DFT results

orthorhombic LaCoIr (space group Imma) by mBEEF => mean density of states in a window of roughly ±0.2 eV centred on E$_{F}$ 0.711 states/eV per atom
LaCuPO (space group R-3m) by WC => mean density of states in a window of roughly ±0.2 eV centred on E$_{F}$ 0.473 states/eV per atom
monoclinic Ca$_{2}$LaAsO$_{6}$ (space group P2$_{1}$/c), on the lattice of Ca2LaSbO6 by HSE => theoretical direct band gap 4.865 eV
cubic Li$_{3}$AsO$_{4}$ (space group P$\bar{4}$3n), +3% biaxial strain in the (001) plane by PBE0-1/3 => theoretical direct band gap 7.454 eV, median energy of optical transitions 13.86 eV
cubic TiTaCo$_{6}$ (space group Fm$\bar{3}$m) by r²SCAN => mean density of states in a window of roughly ±0.2 eV centred on E$_{F}$ 0.814 states/eV per atom, Hill shear modulus 140.5 GPa, VRH-averaged elastic modulus E 355.4 GPa, elastic tensor component C$_{11}$ 379.1 GPa, elastic tensor component C$_{12}$ 188.7 GPa, elastic tensor component C$_{44}$ 182.3 GPa
Cs4TaSb3N8 (space group P-4) by OFR2 => harmonic average of the effective mass of holes over crystal directions 1.196 m₀
NaNbWO6 (space group P-421m), +0.5% biaxial strain in the (001) plane by GLLB-SC => harmonic average of the effective mass of holes over crystal directions 4.989 m₀
rhombohedral Ba$_{2}$AgAl (space group R3m) by HSE => ΔE$_{f}$ -0.21 eV per atom